| crystal | space group | method | result |
|---|---|---|---|
| Sc3RhIn3Si2 | P-62m | DFT-r2SCAN | nearest-neighbour bond length d(In–Si) 2.66 angstrom; nearest-neighbour bond length d(Rh–In) 2.71 angstrom; nearest-neighbour bond length d(Sc–Rh) 2.85 angstrom |
| orthorhombic CuPbLi2F8 | Cmmm | r2SCAN+U | nearest-neighbour bond length d(Cu–F) 1.86 angstrom; nearest-neighbour bond length d(Li–F) 1.97 angstrom; nearest-neighbour bond length d(Pb–F) 2.03 angstrom |
| rhombohedral NaK4Rb3Cl8 | R-3m | r2SCAN+rVV10 | nearest-neighbour bond length d(Na–Cl) 3.03 angstrom; nearest-neighbour bond length d(K–Cl) 3.09 angstrom; nearest-neighbour bond length d(Rb–Cl) 3.21 angstrom |
| triclinic C9H10N6O9Zn | P-1 | r2SCAN+rVV10 | nearest-neighbour bond length d(Zn–O) 2.03 angstrom |
| orthorhombic NiZrP2 | Pnma | DFT-r2SCAN | nearest-neighbour bond length d(Ni–P) 2.24 angstrom; nearest-neighbour bond length d(Zr–P) 2.68 angstrom |
| orthorhombic WSc3C3 | Cmcm | DFT-r2SCAN | nearest-neighbour bond length d(W–C) 1.92 angstrom; nearest-neighbour bond length d(Sc–C) 2.29 angstrom |
| K3P7 | P41 | r2SCAN+rVV10 | nearest-neighbour P–P distance 2.13 angstrom; nearest-neighbour bond length d(K–P) 3.26 angstrom |
| monoclinic Sn4Rh2Ba3 | C2/m | DFT-r2SCAN | nearest-neighbour bond length d(Rh–Sn) 2.60 angstrom; nearest-neighbour bond length d(Ba–Rh) 3.48 angstrom; nearest-neighbour bond length d(Ba–Sn) 3.60 angstrom |
| orthorhombic PdGeS3 | Cmc2_1 | r2SCAN+rVV10 | nearest-neighbour bond length d(Ge–S) 2.23 angstrom; nearest-neighbour bond length d(Pd–S) 2.31 angstrom |
| tetragonal TiS | I4_1md | DFT-r2SCAN | nearest-neighbour bond length d(Ti–S) 2.48 angstrom |
| tetragonal Pu2Rb2O5 | P4/mmm | r2SCAN+U | nearest-neighbour bond length d(Pu–O) 2.15 angstrom; nearest-neighbour bond length d(Rb–O) 2.99 angstrom |
| rhombohedral AlFe8NbHf2 | R3m | DFT-r2SCAN | nearest-neighbour Fe–Fe distance 2.43 angstrom; nearest-neighbour bond length d(Hf–Fe) 2.81 angstrom; nearest-neighbour bond length d(Nb–Fe) 2.82 angstrom; nearest-neighbour bond length d(Fe–Al) 2.85 angstrom |
| CsCaCdI5 | C2/c | r2SCAN+rVV10 | nearest-neighbour bond length d(Cd–I) 2.79 angstrom; nearest-neighbour bond length d(Ca–I) 3.00 angstrom; nearest-neighbour bond length d(Cs–I) 3.73 angstrom |
| Li5Ni3Ti2O10 | P-1 | r2SCAN+U | nearest-neighbour bond length d(Ti–O) 1.86 angstrom; nearest-neighbour bond length d(Ni–O) 1.91 angstrom; nearest-neighbour bond length d(Li–O) 2.02 angstrom |
| orthorhombic InTi2Sc | Cmcm | DFT-r2SCAN | nearest-neighbour Ti–Ti distance 2.87 angstrom; nearest-neighbour bond length d(Sc–In) 2.98 angstrom |
| orthorhombic Fe2MoGe3 | Pmc2_1 | DFT-r2SCAN | nearest-neighbour bond length d(Fe–Ge) 2.39 angstrom; nearest-neighbour bond length d(Mo–Ge) 2.56 angstrom |
| KAu4Sn2 | I-4c2 | DFT-r2SCAN | nearest-neighbour Au–Au distance 2.74 angstrom; nearest-neighbour bond length d(Au–Sn) 2.75 angstrom; nearest-neighbour bond length d(K–Au) 3.37 angstrom |
| tetragonal Ga2PtRuLa | P4/nmm | DFT-r2SCAN | nearest-neighbour bond length d(Ru–Ga) 2.50 angstrom; nearest-neighbour bond length d(Pt–Ga) 2.53 angstrom; nearest-neighbour bond length d(La–Ru) 3.12 angstrom |
| CsS3 | P-1 | r2SCAN+rVV10 | nearest-neighbour S–S distance 2.03 angstrom; nearest-neighbour bond length d(Cs–S) 3.43 angstrom |
| rhombohedral WK3O3F3 | R3 | DFT-r2SCAN | nearest-neighbour bond length d(W–O) 1.77 angstrom; nearest-neighbour bond length d(W–F) 2.09 angstrom; nearest-neighbour bond length d(K–F) 2.56 angstrom |
| La6RuBi2 | P-62m | r2SCAN+rVV10 | nearest-neighbour bond length d(La–Ru) 2.95 angstrom; nearest-neighbour bond length d(La–Bi) 3.42 angstrom |
| tetragonal AlRu3Si2 | P4/mmm | DFT-r2SCAN | nearest-neighbour bond length d(Ru–Si) 2.47 angstrom; nearest-neighbour bond length d(Ru–Al) 2.59 angstrom |
| tetragonal Ti5SiSb2 | I4/mcm | DFT-r2SCAN | nearest-neighbour Si–Si distance 2.55 angstrom; nearest-neighbour Ti–Ti distance 2.55 angstrom; nearest-neighbour bond length d(Ti–Si) 2.63 angstrom; nearest-neighbour bond length d(Ti–Sb) 2.73 angstrom |
| monoclinic C2H8Br3CdN | P2_1/c | r2SCAN+rVV10 | nearest-neighbour bond length d(N–H) 1.03 angstrom; nearest-neighbour bond length d(H–C) 1.09 angstrom; nearest-neighbour bond length d(H–Br) 2.59 angstrom; nearest-neighbour bond length d(Cd–Br) 2.74 angstrom |
| cubic Zn6AgCa12 | Im-3 | DFT-r2SCAN | nearest-neighbour Zn–Zn distance 2.51 angstrom; nearest-neighbour bond length d(Ca–Zn) 2.98 angstrom; nearest-neighbour bond length d(Ca–Ag) 3.63 angstrom |
| rhombohedral Ga2Zn2Ni3 | R-3m | DFT-r2SCAN | nearest-neighbour bond length d(Ni–Ga) 2.35 angstrom; nearest-neighbour bond length d(Ni–Zn) 2.47 angstrom |
| tetragonal NiNpSi3 | I4mm | DFT-r2SCAN | nearest-neighbour bond length d(Ni–Si) 2.25 angstrom; nearest-neighbour bond length d(Np–Si) 3.02 angstrom |
| NaYVO4F | C2/m | DFT-r2SCAN | nearest-neighbour bond length d(V–O) 1.69 angstrom; nearest-neighbour bond length d(Y–F) 2.25 angstrom; nearest-neighbour bond length d(Na–F) 2.52 angstrom |
| orthorhombic CrMg3H8 | P2_12_12_1 | DFT-r2SCAN | nearest-neighbour bond length d(Cr–H) 1.65 angstrom; nearest-neighbour bond length d(Mg–H) 1.87 angstrom |
| monoclinic Ca2SbO2Se2 | C2/m | DFT-r2SCAN | nearest-neighbour bond length d(Sb–O) 2.09 angstrom; nearest-neighbour bond length d(Ca–O) 2.26 angstrom; nearest-neighbour bond length d(Sb–Se) 2.77 angstrom |
| tetragonal Ca4SrBa4 | I4/mmm | DFT-r2SCAN | nearest-neighbour Ca–Ca distance 4.08 angstrom; nearest-neighbour bond length d(Ba–Sr) 4.11 angstrom |
| FrGdGeS4 | P212121 | r2SCAN+rVV10 | nearest-neighbour bond length d(Ge–S) 2.18 angstrom; nearest-neighbour bond length d(Gd–S) 2.80 angstrom; nearest-neighbour bond length d(Fr–S) 3.47 angstrom |